We ran r2SCAN+rVV10 on Pca2₁ Hf0.5Zr0.5O2 with 3.12% Al on cation sites and 1.56% H on anion sites (stress-free, one quasi-random Zr16Hf15AlO63H cell, uniform polarization reversal with oxygen crossing the cation planes, through Pbcm) and found that its saddle-point volume per cation site is 32.39 Å3 and its computed band gap (at the transition state) is 4.51 eV.
When wurtzite-type AlN with magnesium substituted on 16.7% and titanium on 16.7% of the cation sites ((0001) film at -3% biaxial strain, one quasi-random Al32Mg8Ti8N48 cell, uniform polarization reversal through the layered hexagonal structure) is calculated with r2SCAN+rVV10, the saddle-point volume per cation site is 18.89 Å3, the saddle-point c/a ratio is 1.479 and the computed band gap (at the transition state) is 0.79 eV.
We ran r2SCAN+rVV10 on layered hexagonal phase of AlN containing beryllium at 4.17% and silicon at 4.17% of the cation sites, constrained to stay flat (stress-free, one quasi-random Al44Be2Si2N48 cell) and found that its volume per cation is 19.13 Å3 and its c-to-a ratio is 1.270.
We ran r2SCAN+rVV10 on ZrO2:Nd (Pca2₁, 6.25% cation-site substitution, 1.56% of O sites vacant for charge balance) ((001) film at 0% biaxial strain, one quasi-random Zr30Nd2O63 cell, uniform polarization reversal with oxygen crossing the cation planes, through Pbcm) (remark: 4f levels left out) and found that its saddle-point volume per cation site is 33.76 Å3 and its computed band gap (at the transition state) is 3.75 eV.
When antipolar orthorhombic HfO2 (space group Pbca) in which yttrium substitutes for 3.12% of the cations and hydrogen for 1.56% of the anions (stress-free, one quasi-random Hf31YO63H cell) is calculated with r2SCAN+rVV10, the volume per cation is 33.02 Å3.
When scandium- and chlorine-doped tetragonal ZrO2 (space group P42/nmc) with Sc on 6.25% of the cation sites and Cl on 3.12% of the anion sites (stress-free, one quasi-random Zr30Sc2O62Cl2 cell) is calculated with r2SCAN+rVV10 (remark: the tetragonal cell is distorted, and is tetragonal only on average), the volume per cation is 34.52 Å3.
We ran r2SCAN+rVV10 on Hf0.5Zr0.5O2:Ga (Pca2₁, 12.5% cation-site substitution, 3.12% of O sites vacant for charge balance) (clamped to the polar phase's (001) plane at 0% biaxial strain, in its own lowest orientation, one quasi-random Hf14Zr14Ga4O62 cell) and found that its volume per cation is 33.32 Å3 and its half the trace of the in-plane stress tensor (tensile positive) is -0.1 GPa.
We ran r2SCAN+rVV10 on zinc-blende AlN co-doped with 4.17% Si on the cation sublattice and 4.17% C on the anion sublattice (stress-free, one quasi-random Al46Si2C2N46 cell) and found that its volume per cation is 20.80 Å3.
We ran r2SCAN+rVV10 on HfO2:Sr (Pca2₁, 6.25% cation-site substitution, 3.12% of O sites vacant for charge balance) ((111) film at 0% biaxial strain, one quasi-random Hf30Sr2O62 cell, lowest unconstrained path found for polarization reversal in 32 formula units) and found that its saddle-point volume per cation site is 33.46 Å3 and its computed band gap (at the transition state) is 4.27 eV.
We ran r2SCAN+rVV10 on wurtzite Al0.75Sc0.25N with Mg on 4.17% of the cation sites and Si on 4.17% of the cation sites (stress-free, one quasi-random Al32Sc12Si2Mg2N48 cell, lowest unconstrained path found for polarization reversal in 48 formula units) and found that its saddle-point volume per cation site is 22.69 Å3, its saddle-point c/a ratio is 1.527 and its computed band gap (at the transition state) is 3.14 eV.
We ran r2SCAN+rVV10 on polar orthorhombic (Pca21) Hf0.5Zr0.5O2 with Zn on 6.25% of the cation sites and W on 6.25% of the cation sites (stress-free, one quasi-random Hf14Zr14Zn2W2O64 cell, uniform polarization reversal with the polar and spacer layers swapping roles) (remark: another path to the same state is lower) and found that its saddle-point volume per cation site is 35.24 Å3 and its computed band gap (at the transition state) is 3.04 eV.
When ZrO2:Lu (Pca2₁, 6.25% cation-site substitution, 1.56% of O sites vacant for charge balance) ((001) film at -2% biaxial strain, one quasi-random Zr30Lu2O63 cell, lowest unconstrained path found for polarization reversal in 32 formula units) is calculated with r2SCAN+rVV10, the saddle-point volume per cation site is 33.19 Å3 and the computed band gap (at the transition state) is 4.18 eV.
When NaCl-type ZnO with 8.33% Li and 8.33% Al substitution on the cation sublattice (stress-free, one quasi-random Zn40Li4Al4O48 cell) is calculated with r2SCAN+rVV10, the volume per cation is 18.79 Å3.
We ran r2SCAN+rVV10 on layered hexagonal phase of GaN containing calcium at 25% and germanium at 25% of the cation sites, constrained to stay flat (stress-free, one quasi-random Ga24Ca12Ge12N48 cell) and found that its volume per cation is 24.55 Å3 and its c-to-a ratio is 1.337.
When wurtzite-type AlN with calcium substituted on 8.33% and hafnium on 8.33% of the cation sites ((0001) film at -1% biaxial strain, one quasi-random Al40Ca4Hf4N48 cell, uniform polarization reversal through the layered hexagonal structure) is calculated with r2SCAN+rVV10, the saddle-point volume per cation site is 20.05 Å3, the saddle-point c/a ratio is 1.452 and the computed band gap (at the transition state) is 2.27 eV.
We ran r2SCAN+rVV10 on layered hexagonal (held flat) AlN with Mg on 12.5% of the cation sites and Hf on 12.5% of the cation sites, with the dopants filling whole columns along c (stress-free, Al36Mg6Hf6N48 cell) and found that its volume per cation is 21.05 Å3 and its c-to-a ratio is 1.276.